Calculated properties

monoclinic hafnia, yttrium–copper defect pair (Y$_\text{Hf}$–Cu$_\text{i}$), minimum-energy configuration at every charge state by r2SCAN meta-GGA (remark: not checked against measurements) => lowest of the three principal elastic dipole components, charge +2, Fermi level pinned to the VBM (positive = lattice dilation) 12.3 eV, intermediate principal double-force moment of the defect (elastic dipole, positive = expansive), charge +2, Fermi level at the top of the valence band 17.1 eV, largest elastic dipole eigenvalue at charge +2, Fermi energy at the valence-band maximum (positive if the lattice expands) 23.8 eV